First-principles data

According to DFT (PBEsol), the neutral Th vacancy (V_Th) in thorium disilicide (ThSi2) (P6/mmm) (24 atoms/cell) (remark: doubtful) has a DOS near EF (about ±0.4 eV) of 0.629 states/eV per atom. According to HSE06 hybrid DFT, ordered Sr0.5Ca2.5Mg2 (P4/mmm) has a DOS near EF (about ±0.4 eV) of 0.774 states/eV per atom. According to DFT (PBEsol), a neutral F interstitial in MgNi2O4 (Cmcm) (42-atom cell) (remark: doubtful: the cells may be in different spin or electronic states, so their differences needn't come from the stated change) has a DOS near EF (about ±0.4 eV) of 0.465 states/eV per atom, a degree of spin polarisation around EF of 0.62 %, a net spin magnetic moment per cell of 5.537 μB and a highest spin magnetic moment among all atomic sites of 0.742 μB. According to GFN1-xTB (tight binding), Sb at the Ag position (Sb_Ag) in Zr2AgSe4 (I41/amd) (site fraction 1/4) has a DOS near EF (about ±0.4 eV) of 1.958 states/eV per atom. At the r2SCAN meta-GGA level, Y2Fe3Si (P63/mmc) shows a DOS near EF (about ±0.4 eV) of 0.817 states/eV per atom, a degree of spin polarisation around EF of -63.23 % and a highest spin magnetic moment among all atomic sites of 2.626 μB. According to DFT (PBEsol), H substituting for N (site 1 of 3) in HfNb2N3 (P-6m2) (1 in 24) has a DOS near EF (about ±0.4 eV) of 0.312 states/eV per atom. At the r²SCAN+SOC level, the neutral Nb vacancy (V_Nb) (site 2 of 4) in Nb8RuAl3C4 (Imm2) (32 atoms/cell) shows a DOS near EF (about ±0.4 eV) of 0.389 states/eV per atom. According to SOGGA, Ag at the Pt position (Ag_Pt) (12-fold site) in Pt5InGe (P4/mmm) (site fraction 1/20) has a DOS near EF (about ±0.4 eV) of 0.392 states/eV per atom.